First-principles data

Compound, System, Functional, Remark, Result
non-crystalline Ga2O3, "Ga atom (bonded to 5 O; to 4 O without the defect; 3.64 Å from the defect) at an O vacancy (charge 0; the missing O was bonded to 3 Ga; nearest metals Ga at 1.4 Å, Ga at 1.7 Å, Ga at 2.3 Å, Ga at 3.3 Å and Ga at 3.4 Å)", HSE06 on r²SCAN geometries, such values missed their lab check; a learned potential made the glass; includes a lasting rearrangement of the glass, ⁷¹Ga NMR quadrupolar coupling parameter C_Q -24.7 MHz
"gallium zinc oxide (amorphous, 5 Ga per 1 Zn)", "Ga atom (bonded to 5 O; 3.86 Å from the defect) at interstitial H (charge -1; as H on metal; nearest metals Ga at 1.6 Å, Zn at 2.0 Å, Ga at 3.1 Å, Zn at 3.1 Å and Zn at 3.2 Å)", DFT-r2SCAN, such values missed their lab check; a learned potential made the glass; usually not the lowest form at this charge; includes a lasting rearrangement of the glass, ⁷¹Ga NMR quadrupolar coupling parameter C_Q 12.1 MHz; electric field gradient asymmetry parameter 0.63
"indium gallium oxide (amorphous, 1 In per 2 Ga)", "Ga atom (bonded to 4 O; 2.88 Å from the defect) at interstitial H (charge +1; as a hydroxyl; nearest metals Ga at 2.4 Å, Ga at 2.5 Å, In at 2.6 Å, Ga at 2.9 Å and In at 3.3 Å)", LAK on r²SCAN geometries, such values missed their lab check; a learned potential made the glass; includes a lasting rearrangement of the glass, ⁷¹Ga NMR quadrupolar coupling parameter C_Q 17.8 MHz
a-InGaZnO (In:Ga:Zn = 2:3:1), "Ga atom (neighbours O at 1.87, 1.87 and 1.88 Å; H at 1.58 Å; nearest metal Ga at 3.04 Å; 1.58 Å from the defect) at an O vacancy holding one H (charge +1; as H on metal; the missing O was bonded to 2 Ga and 1 Zn; nearest metals Ga at 1.7 Å, Zn at 2.2 Å, Ga at 2.2 Å, Zn at 2.8 Å and Ga at 3.2 Å)", LAK on r²SCAN geometries, such values missed their lab check; a learned potential made the glass; includes a lasting rearrangement of the glass, ⁷¹Ga NMR quadrupolar coupling parameter C_Q 18.5 MHz; electric field gradient asymmetry parameter 0.78
a-InGaZnO (In:Ga:Zn = 1:3:6), "Ga atom (bonded to 4 O at 1.82 to 1.87 Å) (the higher in coupling of 2 such), non-defective cell, melt-quench realization 8", LAK on r²SCAN geometries, such values missed their lab check; a learned potential made the glass, ⁷¹Ga NMR quadrupolar coupling parameter C_Q 11.8 MHz
amorphous Ga-Zn oxide (Ga:Zn = 1:2), "Ga atom (bonded to 6 O; 2.79 Å from the defect) at interstitial H (charge +1; as a hydroxyl; nearest metals Ga at 2.5 Å, Zn at 2.6 Å, Zn at 2.7 Å, Ga at 2.8 Å and Zn at 3.0 Å)", HSE06 on r²SCAN geometries, such values missed their lab check; a learned potential made the glass; includes a lasting rearrangement of the glass, ⁷¹Ga NMR quadrupolar coupling parameter C_Q 9.6 MHz
"gallium zinc oxide (amorphous, 1 Ga per 1 Zn)", "Ga atom (bonded to 4 O; 3.38 Å from the defect) at an O vacancy (charge +2; the missing O was bonded to 1 Ga and 2 Zn; nearest metals Zn at 2.5 Å, Zn at 2.5 Å, Ga at 2.8 Å, Ga at 3.1 Å and Ga at 3.4 Å)", DFT-r2SCAN, such values missed their lab check; a learned potential made the glass; includes a lasting rearrangement of the glass, ⁷¹Ga NMR quadrupolar coupling parameter C_Q 12.7 MHz; electric field gradient asymmetry parameter 0.56
a-InGaZnO (In:Ga:Zn = 1:4:1), "Ga atom (bonded to 4 O; 3.12 Å from the defect) at an O vacancy holding one H (charge -1; as H on metal; the missing O was bonded to 1 In, 1 Ga and 1 Zn; nearest metals Ga at 1.5 Å, In at 1.8 Å, Zn at 2.3 Å, In at 3.4 Å and Ga at 3.6 Å)", LAK on r²SCAN geometries, "such values missed their lab check; a learned potential made the glass; metals trap two of the electrons, and in HSE06 such forms are almost never as stable as charge +1", ⁷¹Ga NMR quadrupolar coupling parameter C_Q -17.0 MHz
a-InGaZnO (In:Ga:Zn = 3:2:1), "Ga atom (bonded to 5 O at 1.86 to 2.20 Å), non-defective cell, melt-quench realization 8", r²SCAN with semicore states, "such values missed their lab check; a learned potential made the glass; the sign means little, as η is near 1", ⁷¹Ga NMR quadrupolar coupling parameter C_Q -4.2 MHz
a-InGaZnO (In:Ga:Zn = 1:2:1), "Ga atom (bonded to 5 O; 3.85 Å from the defect) at an O vacancy holding one H (charge +1; as H on metal; the missing O was bonded to 1 In and 2 Ga; nearest metals Ga at 1.8 Å, Ga at 2.2 Å, In at 3.3 Å, In at 3.4 Å and Ga at 3.5 Å)", LAK on r²SCAN geometries, "such values missed their lab check; a learned potential made the glass; the sign means little, as η is near 1", ⁷¹Ga NMR quadrupolar coupling parameter C_Q 22.1 MHz
"indium gallium oxide (amorphous, 1 In per 5 Ga)", "Ga atom (bonded to 5 O at 1.83 to 2.19 Å), non-defective cell, melt-quench realization 3", r²SCAN with semicore states, such values missed their lab check; a learned potential made the glass, ⁷¹Ga NMR quadrupolar coupling parameter C_Q 19.5 MHz
a-InGaZnO (In:Ga:Zn = 1:3:2), "Ga atom (with a share of the trapped electrons; neighbours O at 1.81, 1.93 and 1.99 Å; nearest metal Ga at 2.66 Å; 1.48 Å from the defect) at an O vacancy (charge 0; the missing O was bonded to 2 Ga and 1 Zn; nearest metals Ga at 1.5 Å, Ga at 1.5 Å, Zn at 2.0 Å, Ga at 2.9 Å and Zn at 3.5 Å)", DFT-r2SCAN, such values missed their lab check; a learned potential made the glass, ⁷¹Ga NMR quadrupolar coupling parameter C_Q -24.0 MHz; electric field gradient asymmetry parameter 0.65
"indium gallium oxide (amorphous, 2 In per 1 Ga)", "Ga atom (bonded to 4 O; to 5 O without the defect; 2.46 Å from the defect) at an O vacancy holding one H (charge +1; as H on metal; the missing O was bonded to 1 In and 2 Ga; nearest metals Ga at 1.9 Å, Ga at 2.5 Å, In at 2.6 Å, In at 2.9 Å and Ga at 3.6 Å)", LAK on r²SCAN geometries, such values missed their lab check; a learned potential made the glass, ⁷¹Ga NMR quadrupolar coupling parameter C_Q 13.6 MHz
amorphous Ga-Zn oxide (Ga:Zn = 1:5), "Ga atom (with a share of the trapped electrons; neighbours O at 1.91, 1.97 and 1.97 Å; nearest metal Zn at 2.44 Å; 1.59 Å from the defect) at an O vacancy (charge 0; the missing O was bonded to 1 Ga and 3 Zn; nearest metals Ga at 1.6 Å, Zn at 1.7 Å, Zn at 2.6 Å, Zn at 2.8 Å and Ga at 3.2 Å)", LAK on r²SCAN geometries, such values missed their lab check; a learned potential made the glass, ⁷¹Ga NMR quadrupolar coupling parameter C_Q -28.6 MHz; electric field gradient asymmetry parameter 0.65
"gallium zinc oxide (amorphous, 2 Ga per 1 Zn)", "Ga atom (bonded to 4 O; 2.41 Å from the defect) at interstitial H (charge +1; as a hydroxyl; nearest metals Ga at 2.4 Å, Zn at 2.4 Å, Ga at 2.6 Å, Ga at 3.1 Å and Ga at 3.3 Å)", DFT-r2SCAN, such values missed their lab check; a learned potential made the glass, ⁷¹Ga NMR quadrupolar coupling parameter C_Q -22.2 MHz; electric field gradient asymmetry parameter 0.72
a-InGaZnO (In:Ga:Zn = 3:1:1), "Ga atom (bonded to 4 O; 3.74 Å from the defect) at an O vacancy (charge 0; the missing O was bonded to 2 In and 2 Zn; nearest metals Zn at 1.4 Å, Zn at 1.5 Å, In at 2.4 Å, In at 2.6 Å and Zn at 3.6 Å)", LAK on r²SCAN geometries, such values missed their lab check; a learned potential made the glass, ⁷¹Ga NMR quadrupolar coupling parameter C_Q 10.9 MHz
a-InGaZnO (In:Ga:Zn = 2:1:1), "Ga atom (bonded to 4 O at 1.81 to 1.91 Å), non-defective cell, melt-quench realization 8", r²SCAN with semicore states, such values missed their lab check; a learned potential made the glass, ⁷¹Ga NMR quadrupolar coupling parameter C_Q -19.4 MHz
amorphous In-Ga oxide (In:Ga = 3:1), "Ga atom (bonded to 4 O; 3.77 Å from the defect) at an O vacancy holding one H (charge -1; as H on metal; the missing O was bonded to 2 In and 2 Ga; nearest metals Ga at 1.8 Å, In at 2.3 Å, In at 2.6 Å, Ga at 3.4 Å and Ga at 3.5 Å)", HSE06 on r²SCAN geometries, "such values missed their lab check; a learned potential made the glass; the structure isn't a minimum in HSE06; it may ionize in a larger cell; metals trap two of the electrons, and in HSE06 such forms are almost never as stable as charge +1; includes a lasting rearrangement of the glass", ⁷¹Ga NMR quadrupolar coupling parameter C_Q -11.2 MHz
a-InGaZnO (In:Ga:Zn = 10:1:1), "Ga atom (with a share of the trapped electrons; neighbours O at 1.89, 1.94, 1.98 and 2.06 Å; nearest metal In at 2.71 Å; 2.72 Å from the defect) at an O vacancy holding one H (charge -1; as H on metal; the missing O was bonded to 4 In; nearest metals In at 2.0 Å, In at 2.5 Å, In at 2.5 Å, Ga at 2.7 Å and In at 3.2 Å)", HSE06 on r²SCAN geometries, "such values missed their lab check; a learned potential made the glass; it may ionize in a larger cell; metals trap two of the electrons, and in HSE06 such forms are almost never as stable as charge +1; includes a lasting rearrangement of the glass", ⁷¹Ga NMR quadrupolar coupling parameter C_Q 15.2 MHz; electric field gradient asymmetry parameter 0.37